- ferroelectric Pca2_1 Hf₀.₅Zr₀.₅O₂(001) film sandwiched between Mo(110) electrodes under short-circuit conditions, 8 cation planes thick, ordered alloy, bcc Mo strained to fit the film, abrupt single-domain model, polarization counted from cubic fluorite, with Ru in place of the metal of the electrode's first plane at its top interface, at the top electrode: r2SCAN+rVV10 (remark: this method missed its lab check; an electrode reconstructed; includes any change in the interface's bonding) ΔΦB for electrons (P away from electrode − P toward electrode) -0.71 eV, effective screening length -0.055 Å
- gaseous CuCl(thf), name: chloro(tetrahydrofuran)copper: CCSD(T)//ωB97X-D3(BJ) (remark: not checked against measurements) adiabatic ionisation potential (AIP) 8.69 eV, adiabatic EA with the anion optimized to a complex of weakly interacting fragments 0.04 eV, vertical detachment energy of the anion (weakly bound fragments) 1.72 eV
- zinc-blende gallium monoarsenide, complex formed by carbon substituting for arsenic and an arsenic vacancy, spin magnetic moments of 1 and 0 μB in charge states -1 and -2, respectively: HISS + one-dimensional multiphonon theory with HSE06 coupling (remark: one charge is never the lowest (negative U); the pair isn't bound at some charges; one vibration describes it poorly; such values missed their lab check badly, and real capture can be far faster) electron capture cross-section σn at 300 K via direct multiphonon emission, defect charge q = -1 before capture 1.1e-15 cm²
- initially bare tetragonal SrTiO3(001), SrO-ended, after adsorbing 5.0 HBr per nm², 1.21 nm² cell: r2SCAN+rVV10 (remark: a rebuilt layer, which a real surface needn't reach; from a provisional projection) mean ICOHP for H-O pairs where the added H binds to 1 O -9.42 eV, mean BO(H–O) by ICOBI, added H bonded to 1 O 0.75
- gaseous Pt(CO)2(thf)⁺, doublet, cation of: dicarbonyl(tetrahydrofuran)platinum: ωB97X-D3(BJ) highest Hirshfeld spin population on one carbonyl ligand 0.12, Hirshfeld spin population on the tetrahydrofuran ligand 0.07
- Ta₂AlC in P6₃/mmc, #194, iridium substituting for carbon: DFT (r2SCAN) (remark: not checked against measurements) solution energy of Ir relative to bulk Ir and diamond 6.98 eV
- anatase (titanium(IV) oxide), vanadium substituting for titanium, spin magnetic moments of 1 and 0 μB in charge states +2 and +1, respectively: HISS + one-dimensional multiphonon theory with HSE06 coupling (remark: the same atoms are lower as another defect; other routes probably dominate; such values missed their lab check badly, and real capture can be far faster) electron capture cross-section σn at 300 K via direct multiphonon emission, defect charge q = +2 before capture 5.1e-19 cm²
- H interstitial near the interface of a-SiO₂ and the (010) face of β-phase Ga₂O₃, 0.0 Å into the β-Ga2O3 from interface 2, bonded to 1 O at charge +1, bonded to 1 Ga at charge -1: hybrid DFT (HSE06) (remark: one site in one model; one charge is only metastable; this method missed its lab check) (+1/-1) charge transition level above the VBM of β-Ga₂O₃ 4.36 eV, transition level below conduction band of β-Ga2O3 (+1/-1) -0.17 eV, +1/-1 CTL referenced to the VBM of amorphous SiO₂ 4.09 eV, trap depth below the conduction band of amorphous SiO₂, +1/-1 transition 3.38 eV
- amorphous gallium zinc oxide with an atomic Ga:Zn ratio of 1:5, O atom (bonded to 4 Zn; 3.59 Å from the defect) (the lower in coupling of 2 such) at interstitial H (charge -1; as a hydroxyl; nearest metals Zn at 2.3 Å, Zn at 2.5 Å, Zn at 2.8 Å, Zn at 3.0 Å and Zn at 3.4 Å): DFT (r2SCAN) (remark: such values missed their lab check; a learned potential made the glass; metals trap two of the electrons, and in HSE06 such forms are almost never as stable as charge +1; includes a lasting rearrangement of the glass) ¹⁷O C_Q -2.44 MHz, η (EFG) 0.76
- pristine TiN(100), surface Ti atom (bonded to 5 N, and to N of the adsorbate; level with the adsorbate-free surface's top heavy atom; one of 3 alike) beside intact adsorbed Hf(NEtMe)4, adsorbed at an areal density of 0.56/nm²: r2SCAN+rVV10 shortest Ti–N bond length 2.10 Å, d_max(Ti–N) 2.17 Å, titanium–nitrogen bond distance to the adsorbate 2.38 Å
- NbAl3 in I4/mmm, Mn migration by the vacancy mechanism, on Al's site, paired with a vacancy of Al: RPBE on r2SCAN geometries (remark: not checked against measurements; activation energies built on it missed their lab check) Em in the (001) plane 1.14 eV, upper bound on the barrier to 3D long-range migration, Em 1.35 eV, E_saddle,max (solute hops) − E_min (solute–vacancy pair) 1.14 eV
- diffusion of the pair of substitutional B and a vacancy on Si sites along the (103)[010] symmetric tilt grain boundary in C11b MoSi2: DFT (r2SCAN) (remark: not checked against measurements) defect segregation energy with respect to bulk MoSi₂ (negative = bound) -2.27 eV
- the aqueous cleavage of the Si-C bond of Si(OH)3-CF3 (a cluster model of a low-k film, as made or after a plasma) by OH⁻, 3 further explicit waters, etchant at 1 mol/L, associative path: ωB97M-V/C-PCM//B3LYP-D4 (remark: this method missed its lab check; the change with temperature is unreliable) log10 of the reaction rate per bond in 1/s from the Eyring equation at 80 °C with 1 M etchant 5.5
- rutile SnO2 in P42/mnm, F on O's site next to Ga on Sn's site, charge +1, spin 1/2, about Cs symmetry: hybrid DFT (HSE06) net spin magnetization summed over all F sites 0.00 electrons, net spin magnetization summed over all Ga sites -0.01 electrons, net spin magnetization summed over all O sites 1.02 electrons, net spin magnetization summed over all Sn sites -0.01 electrons
- a single Nb adatom at a B step (with a triangular microfacet) of Ir(111): transition-state theory on PBEsol with r2SCAN+rVV10's prefactor (remark: the same calculation in r2SCAN+rVV10 missed its lab check on barriers) rate constant k(25 °C) per path for terrace hops 21000 s⁻¹, rate constant k(100 °C) per path for terrace hops 910000 s⁻¹, rate constant k(250 °C) per path for terrace hops 6.8e+07 s⁻¹, rate constant k(400 °C) per path for terrace hops 7.4e+08 s⁻¹
- adsorbate-free Ta(110), C atom (bonded to 2 H, C and S) of intact adsorbed EtSH, adsorbed at an areal density of 0.81/nm²: r2SCAN on r2SCAN+rVV10 geometries (remark: at best metastable, as a reacted form is lower) initial-state Bader charge of C (no core hole) -0.12 e, Bader atomic charge q(C) in the core-hole final state, hole charge counted -1.07 e, increase in the adsorbate's Bader electron population with the core hole (an overestimate of the charge transfer) 0.70
- a-InGaZnO (In:Ga:Zn = 1:4:1), O atom (bonded to 1 In and 2 Ga; 3.52 Å from the defect) at an O vacancy holding one H (charge +1; as H on metal; the missing O was bonded to 1 In and 2 Ga; nearest metals Ga at 2.0 Å, In at 2.1 Å, Ga at 2.2 Å, Ga at 3.1 Å and In at 3.6 Å): DFT (r2SCAN) (remark: not checked against measurements; a learned potential made the glass; without the cell's charged background, about 0.2 eV higher per unit of positive charge; with the core hole its sign may differ) initial-state O 1s binding energy relative to the average for oxygen in the defect-free film -0.13 eV, initial-state O 1s core-level binding energy shift relative to the same atom in the defect-free structure -0.23 eV
- H:Si₀.₅Ge₀.₅(100)-(2×1) with both atoms of every dimer singly H-terminated, surface Si atom (bonded to 3 Ge, and to Ti of the adsorbate; level with the adsorbate-free surface's top heavy atom) beside the adsorbed product of the step Si-H* + TiCl4 → Si-TiCl3* + HCl, adsorbed at an areal density of 0.82/nm²: r2SCAN+rVV10 (remark: one random arrangement of the alloy; the product may have lower forms) shortest Si–Ge bond length 2.40 Å, d_max(Si–Ge) 2.46 Å, silicon–titanium bond distance to the adsorbate 2.52 Å
- β-Si₃N₄(0001) surface with 6.0 OH groups and 6.0 NH groups per nm², etch step (*N)2Si(OH)2 + H2O(g) → (*N)Si(OH)3 + *NH (H2O breaking the Si-N back bond; once the site has reacted with 1 H2O; the site also has a dative bond to *NH2), 1.50 nm² supercell: HSE06-D3(BJ)//r2SCAN+rVV10 (remark: not checked against measurements; includes the relief of any strain from the step before; other bonds change too; the surface is metastable, as it has a lower form) energy of reaction (infinitely separated reactants to product) -1.55 eV
- amorphous InGaZnO₄ cooled from the melt at 3 K/ps, Ga atom (bonded to 5 O; 3.59 Å from the defect) at interstitial H (charge +1; as a hydroxyl; nearest metals In at 2.6 Å, In at 2.6 Å, In at 2.6 Å, Zn at 2.7 Å and Zn at 3.0 Å): LAK on r2SCAN geometries (remark: such values missed their lab check; a learned potential made the glass) ⁷¹Ga NMR quadrupolar coupling parameter C_Q -17.6 MHz
- otherwise clean Ge(001)-2×1, strained by +1.5% in its plane, reaction GeH3* → GeH2* + H* (decomposition of an adsorbed fragment; the group's H moves to a surface Ge atom that is two bonds from its site, and its Ge atom bonds to a surface Ge atom that is two bonds from its site) at the two atoms of one dimer (Ge-GeH3 and Ge-H), 2.64 nm² cell: RPBE//r2SCAN+rVV10 (remark: not checked against measurements) best-site reaction energy to the product, among the sites sampled -0.12 eV
- regular Si-N bond in the near-interface region of Si₃N₄ on the polar surfaces of Al₀.₂₅Ga₀.₇₅N, 1.1 Å into the amorphous Si3N4 from interface 2, the N face, (000-1), of Al0.25Ga0.75N against Si3N4, total charge 0, reaction: Si-N + H2O → Si-OH + H-N: r2SCAN + transition-state theory with a kT/h prefactor (remark: one path at one site in one model; the bonds that change differ from those named; an end point may not be fully relaxed; may include a change elsewhere in the stack; more than one step, with one saddle converged; not checked against measurements) log10(kf/s⁻¹) with zero-point energy correction at 125 °C -11.3, log10(kf/s⁻¹) with zero-point energy correction at 400 °C -1.2
- β-Ga2O3 in C2/m, Ca on Ga's site next to Si on Ga's site, charge +1, spin 1/2, on the Ga site with 4 O at a mean 1.84 Å and the Ga site with 6 O at a mean 2.00 Å, about C1 symmetry, nucleus: Ga with 4 O at 1.83 to 1.87 Å, 4.28 Å from the atom with the most spin: hybrid DFT (HSE06) ⁶⁹Ga nuclear quadrupole coupling eQV_zz/h 17.9 MHz, quadrupole asymmetry parameter 0.83, Voronoi spin population of the atom 0.001 electrons, p-projected spin magnetization within the atom's PAW sphere 0.001 electrons, Nd↑ − Nd↓ in the atom's PAW sphere 0.001 electrons
- the reaction CH2C* → CH2* + C* on Co/Si-terminated CoSi2(110): harmonic transition-state theory on RPBE//rev-vdW-DF2 decadic logarithm of the forward rate coefficient in s⁻¹ at 200 °C -3.5, decadic logarithm of the forward rate coefficient in s⁻¹ at 300 °C -0.6, decadic logarithm of the forward rate coefficient in s⁻¹ at 400 °C 1.5, 300 °C reverse rate constant per site at unit coverages, log10(k/s⁻¹) 0.5